Crystal	Space group	Theory	Minimum distance from V to its nearest neighbors [angstrom]	Longest V bond length in the first coordination shell [angstrom]
Mo3VS2Se6	Pm	r2SCAN+D3(BJ)	2.464	2.470